crystal	space group	method	result
scandium indium telluride ScInTe2	No. 166	r2SCAN	bulk modulus K 34 GPa
Hf2Sb2N	P-3m1	r2SCAN	total magnetic moment per atom 0.00 μ_B/atom